Computed values

We ran r²SCAN on SrCuF5 in No. 15 and found that its magnetization M is 0.00 μ_B/atom. When conduction electrons in Na2HPO4 in No. 14 is calculated with r2SCAN with spin–orbit coupling, the S at carrier concentration 1e+18 cm⁻³ and T = 900 K is -549 μV/K, the S at carrier concentration 1e+19 cm⁻³ and T = 900 K is -352 μV/K and the S at carrier concentration 1e+20 cm⁻³ and T = 900 K is -168 μV/K.